Computed values

* Bi2OS2 [P4/nmm], temperature: 300, carriers: electrons, doping: 19: AMSET in r²SCAN with spin-orbit coupling thermoelectric power from AMSET for 10¹⁹ electrons/cm³ at 300 K -249 μV K⁻¹